Crystal, Symmetry, Functional, Remark, Result
Ti2InC, P63/mmc, DFT-r2SCAN, -, elongation of the equilibrium crystal habit 1.06; flatness of the equilibrium crystal shape 1; percentage area of the main crystallographic form in the equilibrium habit 42.2 %; mean surface energy of the equilibrium morphology 1.95 J/m²; formation energy of a 5 nm nanoparticle -0.558 eV atom⁻¹; sphericity of the equilibrium crystal shape 0.93
La5Pb3, P63/mcm, r2SCAN+rVV10, -, elongation of the equilibrium crystal habit 1; flatness of the equilibrium crystal shape 1.12; percentage area of the main crystallographic form in the equilibrium habit 34 %; mean surface energy of the equilibrium morphology 0.942 J/m²; formation energy of a 5 nm nanoparticle -0.485 eV atom⁻¹; sphericity of the equilibrium crystal shape 0.96
Cs4Fe2O5, C2/c, r2SCAN+U, -, elongation of the equilibrium crystal habit 1.56; flatness of the equilibrium crystal shape 2.028; percentage area of the main crystallographic form in the equilibrium habit 62 %; mean surface energy of the equilibrium morphology 0.29 J/m²; formation energy of a 5 nm nanoparticle -1.596 eV atom⁻¹; sphericity of the equilibrium crystal shape 0.79
Hf3Zr2Ni2, C2/m, DFT-r2SCAN, -, elongation of the equilibrium crystal habit 1.04; flatness of the equilibrium crystal shape 1.02; percentage area of the main crystallographic form in the equilibrium habit 28 %; mean surface energy of the equilibrium morphology 1.904 J/m²; formation energy of a 5 nm nanoparticle 0.025 eV atom⁻¹
HfBeSi, P63/mmc, DFT-r2SCAN, -, elongation of the equilibrium crystal habit 1; flatness of the equilibrium crystal shape 1.049; mean surface energy of the equilibrium morphology 2.15 J/m²; formation energy of a 5 nm nanoparticle -0.442 eV atom⁻¹; sphericity of the equilibrium crystal shape 0.93
Ba2GeO4, Pna21, DFT-r2SCAN, -, elongation of the equilibrium crystal habit 1.042; mean surface energy of the equilibrium morphology 0.78 J/m²
CaMn2Bi2, P-3m1, DFT-r2SCAN, with most of the surface rearranged, elongation of the equilibrium crystal habit 1.34; flatness of the equilibrium crystal shape 1; percentage area of the main crystallographic form in the equilibrium habit 99 %; mean surface energy of the equilibrium morphology 0.42 J/m²; formation energy of a 5 nm nanoparticle -0.309 eV atom⁻¹; sphericity of the equilibrium crystal shape 0.80
LiPdZn4, Cmcm, r2SCAN+rVV10, -, elongation of the equilibrium crystal habit 1; flatness of the equilibrium crystal shape 1.008; percentage area of the main crystallographic form in the equilibrium habit 41 %; mean surface energy of the equilibrium morphology 1.30 J/m²; formation energy of a 5 nm nanoparticle -0.178 eV atom⁻¹; sphericity of the equilibrium crystal shape 0.96
SrRuO3, Pnma, DFT-r2SCAN, -, elongation of the equilibrium crystal habit 1.07; flatness of the equilibrium crystal shape 1.03; percentage area of the main crystallographic form in the equilibrium habit 24.6 %; mean surface energy of the equilibrium morphology 1.34 J/m²; formation energy of a 5 nm nanoparticle -1.924 eV atom⁻¹; sphericity of the equilibrium crystal shape 0.95
Ag2PbSe2S, Cmc21, r2SCAN+rVV10, with most of the surface rearranged, elongation of the equilibrium crystal habit 1.09; flatness of the equilibrium crystal shape 1.27; percentage area of the main crystallographic form in the equilibrium habit 51 %; mean surface energy of the equilibrium morphology 0.264 J/m²; formation energy of a 5 nm nanoparticle -0.071 eV atom⁻¹; sphericity of the equilibrium crystal shape 0.91
Ag2P3O9, P63/mcm, DFT-r2SCAN, -, elongation of the equilibrium crystal habit 1.23; flatness of the equilibrium crystal shape 1; percentage area of the main crystallographic form in the equilibrium habit 52 %; mean surface energy of the equilibrium morphology 0.356 J/m²; formation energy of a 5 nm nanoparticle -1.726 eV atom⁻¹; sphericity of the equilibrium crystal shape 0.92
Sr5Ti5O13, P-1, DFT-r2SCAN, with most of the surface rearranged, elongation of the equilibrium crystal habit 1.04; flatness of the equilibrium crystal shape 1.02; percentage area of the main crystallographic form in the equilibrium habit 12 %; mean surface energy of the equilibrium morphology 1.083 J/m²; formation energy of a 5 nm nanoparticle -3.117 eV atom⁻¹; sphericity of the equilibrium crystal shape 0.95
Cu2NiO3, Pmmn, DFT-r2SCAN, -, elongation of the equilibrium crystal habit 1.03; flatness of the equilibrium crystal shape 1.59; mean surface energy of the equilibrium morphology 1.00 J/m²; formation energy of a 5 nm nanoparticle -0.770 eV atom⁻¹
HfAuAl, P-6m2, DFT-r2SCAN, -, elongation of the equilibrium crystal habit 1; flatness of the equilibrium crystal shape 1.165; percentage area of the main crystallographic form in the equilibrium habit 52 %; mean surface energy of the equilibrium morphology 1.80 J/m²; formation energy of a 5 nm nanoparticle -0.344 eV atom⁻¹; sphericity of the equilibrium crystal shape 0.96
eta6-Cu5Sn4, -, r2SCAN+rVV10, -, elongation of the equilibrium crystal habit 1.05; flatness of the equilibrium crystal shape 1; percentage area of the main crystallographic form in the equilibrium habit 20 %; mean surface energy of the equilibrium morphology 1.043 J/m²; formation energy of a 5 nm nanoparticle 0.141 eV atom⁻¹; sphericity of the equilibrium crystal shape 0.96
Zr3NbC2N2, R-3m, DFT-r2SCAN, -, elongation of the equilibrium crystal habit 1; flatness of the equilibrium crystal shape 1.03; percentage area of the main crystallographic form in the equilibrium habit 95 %; mean surface energy of the equilibrium morphology 1.632 J/m²; formation energy of a 5 nm nanoparticle -1.229 eV atom⁻¹; sphericity of the equilibrium crystal shape 0.82
Y4Mg3Zn, P4/mmm, DFT-r2SCAN, -, elongation of the equilibrium crystal habit 1; flatness of the equilibrium crystal shape 1.055; percentage area of the main crystallographic form in the equilibrium habit 45 %; mean surface energy of the equilibrium morphology 1.03 J/m²; formation energy of a 5 nm nanoparticle 0.039 eV atom⁻¹; sphericity of the equilibrium crystal shape 0.95
Gd2Co2In, Cmmm, DFT-r2SCAN, -, elongation of the equilibrium crystal habit 1.04; flatness of the equilibrium crystal shape 1.14; percentage area of the main crystallographic form in the equilibrium habit 29 %; mean surface energy of the equilibrium morphology 1.212 J/m²; formation energy of a 5 nm nanoparticle -0.094 eV atom⁻¹; sphericity of the equilibrium crystal shape 0.95
ZrSnTe, P4/nmm, r2SCAN+rVV10, -, elongation of the equilibrium crystal habit 1; flatness of the equilibrium crystal shape 1.61; percentage area of the main crystallographic form in the equilibrium habit 41 %; mean surface energy of the equilibrium morphology 0.812 J/m²; formation energy of a 5 nm nanoparticle -0.660 eV atom⁻¹; sphericity of the equilibrium crystal shape 0.88
CuNbO3, C2/m, DFT-r2SCAN, -, elongation of the equilibrium crystal habit 1.21; flatness of the equilibrium crystal shape 1.05; percentage area of the main crystallographic form in the equilibrium habit 43 %; formation energy of a 5 nm nanoparticle -2.080 eV atom⁻¹; sphericity of the equilibrium crystal shape 0.882
Hf3BN2, Immm, DFT-r2SCAN, -, elongation of the equilibrium crystal habit 1.01; flatness of the equilibrium crystal shape 1.01; mean surface energy of the equilibrium morphology 1.67 J/m²; formation energy of a 5 nm nanoparticle -1.379 eV atom⁻¹; sphericity of the equilibrium crystal shape 0.81
D019 Co3Pt, -, DFT-r2SCAN, -, elongation of the equilibrium crystal habit 1.02; flatness of the equilibrium crystal shape 1; percentage area of the main crystallographic form in the equilibrium habit 40 %; mean surface energy of the equilibrium morphology 2.23 J/m²; formation energy of a 5 nm nanoparticle 0.093 eV atom⁻¹; sphericity of the equilibrium crystal shape 0.95
Hf3ZnO, Cmcm, DFT-r2SCAN, -, elongation of the equilibrium crystal habit 1.03; flatness of the equilibrium crystal shape 1.16; percentage area of the main crystallographic form in the equilibrium habit 25 %; mean surface energy of the equilibrium morphology 1.833 J/m²; formation energy of a 5 nm nanoparticle -0.994 eV atom⁻¹; sphericity of the equilibrium crystal shape 0.95
ZrIrAl, Amm2, DFT-r2SCAN, -, elongation of the equilibrium crystal habit 1.03; flatness of the equilibrium crystal shape 1.09; mean surface energy of the equilibrium morphology 2.054 J/m²; formation energy of a 5 nm nanoparticle -0.628 eV atom⁻¹; sphericity of the equilibrium crystal shape 0.96
Ba5In, C2/m, r2SCAN+rVV10, -, elongation of the equilibrium crystal habit 1.12; flatness of the equilibrium crystal shape 1.114; percentage area of the main crystallographic form in the equilibrium habit 22 %; mean surface energy of the equilibrium morphology 0.40 J/m²; formation energy of a 5 nm nanoparticle -0.029 eV atom⁻¹; sphericity of the equilibrium crystal shape 0.93
Ni7PtSi8, P-1, DFT-r2SCAN, -, elongation of the equilibrium crystal habit 1.1; flatness of the equilibrium crystal shape 1.07; mean surface energy of the equilibrium morphology 1.76 J/m²; formation energy of a 5 nm nanoparticle -0.326 eV atom⁻¹; sphericity of the equilibrium crystal shape 0.94
BST 50/50, P4/mmm, r2SCAN+rVV10, with most of the surface rearranged, elongation of the equilibrium crystal habit 1.06; flatness of the equilibrium crystal shape 1; percentage area of the main crystallographic form in the equilibrium habit 67 %; mean surface energy of the equilibrium morphology 1.36 J/m²; formation energy of a 5 nm nanoparticle -3.373 eV atom⁻¹; sphericity of the equilibrium crystal shape 0.949
palmierite-type strontium orthovanadate, -, DFT-r2SCAN, -, elongation of the equilibrium crystal habit 1; flatness of the equilibrium crystal shape 1.001; percentage area of the main crystallographic form in the equilibrium habit 42 %; mean surface energy of the equilibrium morphology 0.73 J/m²; formation energy of a 5 nm nanoparticle -3.044 eV atom⁻¹; sphericity of the equilibrium crystal shape 0.95
pseudowollastonite-type strontium metagermanate, -, DFT-r2SCAN, -, elongation of the equilibrium crystal habit 1.41; flatness of the equilibrium crystal shape 1.1; percentage area of the main crystallographic form in the equilibrium habit 26 %; mean surface energy of the equilibrium morphology 0.769 J/m²; formation energy of a 5 nm nanoparticle -2.413 eV atom⁻¹; sphericity of the equilibrium crystal shape 0.89
ScZr4N4, I4/m, DFT-r2SCAN, -, elongation of the equilibrium crystal habit 1; flatness of the equilibrium crystal shape 1.034; percentage area of the main crystallographic form in the equilibrium habit 60 %; mean surface energy of the equilibrium morphology 1.61 J/m²; formation energy of a 5 nm nanoparticle -1.589 eV atom⁻¹; sphericity of the equilibrium crystal shape 0.82
SrAc2Bi9, P4/mmm, r2SCAN+rVV10, -, elongation of the equilibrium crystal habit 1.01; flatness of the equilibrium crystal shape 1; percentage area of the main crystallographic form in the equilibrium habit 39 %; mean surface energy of the equilibrium morphology 0.634 J/m²; formation energy of a 5 nm nanoparticle -0.434 eV atom⁻¹; sphericity of the equilibrium crystal shape 0.95
Sc5Sb4Se, Immm, r2SCAN+rVV10, -, elongation of the equilibrium crystal habit 1.01; flatness of the equilibrium crystal shape 1; mean surface energy of the equilibrium morphology 0.689 J/m²; formation energy of a 5 nm nanoparticle -1.119 eV atom⁻¹; sphericity of the equilibrium crystal shape 0.81